DFT results

Y5AsTe4 (I4/mmm) by r2SCAN+rVV10 → product of resistivity and electron mean free path along the least favourable axis 97.6 ×10⁻¹⁶ Ω m²
Ba2Au5Ga5 (Amm2) by r²SCAN → product of resistivity and electron mean free path along the least favourable axis 39.2 ×10⁻¹⁶ Ω m²
ZrNiGe (P21/m) by r²SCAN → product of resistivity and electron mean free path along the least favourable axis 87.3 ×10⁻¹⁶ Ω m²
LaAgSn2 (Cmcm) by r²SCAN → product of resistivity and electron mean free path along the least favourable axis 52.0 ×10⁻¹⁶ Ω m²
TiTa6Rh (Amm2) by r²SCAN → product of resistivity and electron mean free path along the least favourable axis 8.37 ×10⁻¹⁶ Ω m²
Nb7Ir6 (R-3m) by r²SCAN → product of resistivity and electron mean free path along the least favourable axis 18.3 ×10⁻¹⁶ Ω m²
Nb3Ir2In3 (P-62m) by r²SCAN → product of resistivity and electron mean free path along the least favourable axis 26.8 ×10⁻¹⁶ Ω m²
LiSn2SbTe4 (P2/m) by r2SCAN+rVV10 → product of resistivity and electron mean free path along the least favourable axis 194 ×10⁻¹⁶ Ω m²